DFT results

- Fm-3m Ar(100) on Pca21 ZrO2(100): r²SCAN+rVV10 ideal work of separation 0.175 J/m^2, shortest film–substrate distance 3.42 Å, interfacial dipole energy -0.482 eV
- tetragonal Mo2B(101)/delafossite PtCoO2(01-12) stack, coincidence cell 2: r²SCAN+rVV10 ideal work of separation 3.16 J/m^2, shortest film–substrate distance 1.96 Å, contact potential difference Φ(Mo2B) − Φ(PtCoO2) -0.937 eV
- cubic TiW(100) [bcc (100)]/tetragonal YSi2(001) stack: r²SCAN+rVV10 ideal work of separation 4.06 J/m^2, shortest film–substrate distance 2.44 Å, contact potential difference Φ(TiW) − Φ(YSi2) -0.592 eV
- orthorhombic PtGe(011)/monoclinic Ta2O5(100) stack: r²SCAN+rVV10 (remark: this method failed a lab check: work of separation) ideal work of separation 0.685 J/m^2
- body-centered tetragonal In(110)/orthorhombic Ni2Ge(100) stack: r²SCAN+rVV10 ideal work of separation 2.05 J/m^2, shortest film–substrate distance 2.59 Å, contact potential difference Φ(In) − Φ(Ni2Ge) -0.819 eV
- L12 VRh3(111)/rhombohedral MnTiO3(0001) stack: r²SCAN+rVV10 (remark: this method failed a lab check: work of separation) ideal work of separation 1.71 J/m^2
- Ru(0001)/ZnO(11−20): r²SCAN+rVV10 (remark: this method failed a lab check: a work of adhesion's change between two substrates) ideal work of separation 1.85 J/m^2, adhesion energy W_ad (capped at twice the metal's surface energy) 1.85 J/m^2, equilibrium contact angle 116 degrees
- half-Heusler YPtSb(110)/cubic LiI(110) stack, coincidence cell 2: r²SCAN+rVV10 ideal work of separation 0.657 J/m^2, shortest film–substrate distance 2.63 Å, interfacial dipole energy 0.0959 eV